Calculated properties

NaCl-type lanthanum monoselenide by r2SCAN meta-GGA => average DOS within approximately ±0.2 eV of the Fermi level 0.592 states/eV per atom, mean Fermi speed 7.020 10⁵ m/s, modulus of rigidity (Hill average) 34.55 GPa, aggregate Young's modulus Y (VRH) 90.02 GPa, elastic stiffness constant C11 182.9 GPa, elastic stiffness constant C12 22.68 GPa
cubic SrNbO3 by revPBE (remark: doubtful) => average DOS within approximately ±0.2 eV of the Fermi level 0.235 states/eV per atom
B19 WIr (Pmma) by GGA-PBEsol => average DOS within approximately ±0.2 eV of the Fermi level 0.603 states/eV per atom, direction-averaged Drude plasma frequency 6.681 eV, direction-averaged ρλ 7.333 10⁻¹⁶ Ω m²
hcp aluminium, (0001)-plane biaxial strain: -0.5% by GGA-PBE => average DOS within approximately ±0.2 eV of the Fermi level 0.422 states/eV per atom, mean Fermi speed 14.69 10⁵ m/s, strain energy 0.197 meV atom⁻¹, avg. in-plane stress (+ = tension) -0.624 GPa
CdGeN2 (R3m) by GGA-PBE => average DOS within approximately ±0.2 eV of the Fermi level 0.127 states/eV per atom
Pt (Fm-3m) by GGA-PBEsol => average DOS within approximately ±0.2 eV of the Fermi level 1.787 states/eV per atom, mean Fermi speed 4.305 10⁵ m/s, modulus of rigidity (Hill average) 67.88 GPa, elastic stiffness constant C12 254.8 GPa, elastic stiffness constant C44 80.51 GPa [observed: shear modulus = 60.8 GPa (fcc (A1)), C12 = 250.7 GPa (cubic, single crystal), C44 = 76.5 GPa (fcc)]
PbCdTe2 (R-3m, No. 166), (0001)-plane biaxial strain: +1.5% by GGA-PBE (remark: doubtful) => average DOS within approximately ±0.2 eV of the Fermi level 0.102 states/eV per atom
MoReS4, isolated sheet by DFT-LDA => average DOS within approximately ±0.2 eV of the Fermi level 0.547 states/eV per atom
IrPt (Pm-3m, No. 221), same cell size and shape as CoPt by r2SCAN meta-GGA => average DOS within approximately ±0.2 eV of the Fermi level 1.193 states/eV per atom
V3CN2 (R32, No. 155), same cell size and shape as Nb3CN2 by LDA (VWN) => average DOS within approximately ±0.2 eV of the Fermi level 0.836 states/eV per atom
HfPtCl6 (P312, No. 149), pressure: 3 GPa by DFT-LDA => average DOS within approximately ±0.2 eV of the Fermi level 0.796 states/eV per atom
TaWCr2N2 (P4mm) by GGA-PBE (remark: doubtful) => average DOS within approximately ±0.2 eV of the Fermi level 0.390 states/eV per atom
Ni (nickel), (001)-plane biaxial strain: -0.75% by r2SCAN meta-GGA => average DOS within approximately ±0.2 eV of the Fermi level 1.315 states/eV per atom, mean Fermi speed 3.350 10⁵ m/s, spin polarisation in the vicinity of the Fermi level -77.81 %, maximum spin magnetic moment on a single atom 0.736 μ_B [observed: unstrained Ni (fcc, Fm-3m): ordered moment = 0.6 μB (for Ni, 0 K, neutron diffraction)]
PbSrNb2O6 (P4/mmm, No. 123), (001)-plane biaxial strain: -1.2% by GGA-PBE => average DOS within approximately ±0.2 eV of the Fermi level 0.314 states/eV per atom, strain energy 4.420 meV atom⁻¹, avg. in-plane stress (+ = tension) -4.499 GPa
Sr2TiNbO6 (P4/mmm, No. 123), (001)-plane biaxial strain: -3% by AM05 => average DOS within approximately ±0.2 eV of the Fermi level 0.186 states/eV per atom
CrNbS4 (P-6m2, No. 187) by LDA (VWN) (remark: doubtful) => average DOS within approximately ±0.2 eV of the Fermi level 0.488 states/eV per atom
ScRuAl2O6 (R3, No. 146) by GGA-PBE => average DOS within approximately ±0.2 eV of the Fermi level 0.566 states/eV per atom, spin polarisation in the vicinity of the Fermi level -99.83 %, maximum spin magnetic moment on a single atom 0.799 μ_B
TiCr3Al2C2 (P3m1), +3.38% shear strain between [1-100] and [11-20] by rSCAN => average DOS within approximately ±0.2 eV of the Fermi level 0.550 states/eV per atom
In3PSb2 (I4/mmm, No. 139), +0.8% uniaxial strain parallel to [100] by GGA-PBE => average DOS within approximately ±0.2 eV of the Fermi level 0.614 states/eV per atom, strain energy 0.216 meV atom⁻¹, uniaxial stress (+ tensile, − compressive) 0.316 GPa
GeSi3C3Sn (P3m1, No. 156), pressure: 4.5 GPa by rev-vdW-DF2 => average DOS within approximately ±0.2 eV of the Fermi level 0.229 states/eV per atom
AlLa (Pm-3m) by r2SCAN+SOC => average DOS within approximately ±0.2 eV of the Fermi level 0.302 states/eV per atom, mean Fermi speed 5.315 10⁵ m/s
Mo2RhNiAl4 (R-3m, No. 166) by GGA-PBE => average DOS within approximately ±0.2 eV of the Fermi level 1.110 states/eV per atom
Ni3Fe5 (Cmm2, No. 35), pressure: 12 GPa by GGA-PBEsol (remark: doubtful) => average DOS within approximately ±0.2 eV of the Fermi level 0.993 states/eV per atom
PdPt2NiSi4 (Pm, No. 6), [001]–[100] shear strain: +4.5% by r2SCAN meta-GGA => average DOS within approximately ±0.2 eV of the Fermi level 0.260 states/eV per atom, strain energy 10.08 meV atom⁻¹, shear component of the stress tensor 5.041 GPa